Calculated properties

## ZrTi2GeO8 (space group Cmm2)
HSE06 results
average volume per atom: 10.7 A^3/atom

## Fe4Pt3CuNi (space group Cm)
PBEsol results
density: 13.57 g cm⁻³
mean nearest-neighbour distance: 2.558 angstrom
lattice parameter a: 8.378 angstrom
unit-cell parameter b: 3.674 angstrom
cell length c: 7.847 angstrom
conventional unit cell angle β: 109.5 deg

## BiSb2Te4 (space group R-3m), sheet, N = 2 layers
r²SCAN results
vacuum work function: 4.35 eV

## Mg2Zn3Ga4(110) slab (space group Fmmm), 8.8 Å thick layer
PET-OMAD-S (machine-learned potential) results
remark: doubtful: the cells may differ in a second way, such as a distortion that only some of them made, so their differences needn't come from the stated change
surface energy σ: 0.66 J/m^2